Computed values

Q: What does rev-vdW-DF2 give for CHOH(ads) → CH(ads) + OH(ads) on Al-terminated theta-CuAl<sub>2</sub>(001) (remark: not checked against measurements)?
A: The reaction energy relative to isolated adsorbed species, without coadsorbate interactions is -1.66 eV.

Q: What does optB88-vdW//rev-vdW-DF2 give for the dissociation of adsorbed CH<sub>2</sub>CHCHCH<sub>2</sub> into adsorbed CH<sub>2</sub>CHCHCH and H on Ru(10-11) (remark: not checked against measurements)?
A: The reaction energy relative to isolated adsorbed species, without coadsorbate interactions is -0.28 eV.